formula	symmetry	system	experimental value	functional	result
zinc blende GaP	F4̄3m, No. 216	-	a = 5.45 Å (300 K)	GGA-PBE	lattice parameter along the a axis 5.510 angstrom
AlAs	-	(110) film, about 10 Å thick, with P for the outermost As	-	GGA-PBE	IP 5.4 eV
ordered Si₀.₅Ge₀.₅	Cm, No. 8	-	Si0.5Ge0.5 (alloy, amorphous): optical gap 1.43 eV (film, hydrogenated a-Si,Ge:H, about 50 at.% Ge, magnetron sputtered, Tauc plot)	HSE06@PBE	calculated largest gap near EF 1.070 eV; calculated energy of the lowest unoccupied state relative to the highest occupied state 1.070 eV
SnZnSe2	R3m	-	-	revPBE+D3(BJ)	calculated minimum direct band gap 0.734 eV
TiHfGe₂O₈	I4̄m2, No. 119	Ga substitutional on Ge (site 1 of 2), 1 of 4 replaced	-	GGA-PBE	calculated largest gap near EF 2.885 eV; calculated energy of the lowest unoccupied state relative to the highest occupied state 0.000 eV
Mg2AuCd	Fm-3m	(110) surface, 7.1 Å film	-	WC	near-Fermi-level density of states (DOS, window half-width ≈ 0.2 eV) 0.378 states/eV per atom
Ga₄In₂AsSb₅	Pm, No. 6	-	-	GGA-PBEsol	near-Fermi-level density of states (DOS, window half-width ≈ 0.4 eV) 0.077 states/eV per atom
zinc blende GaN	-	(110) surface, 9.6-Å-thick slab	-	GGA-PBE	surface energy γ 1.7 J m-2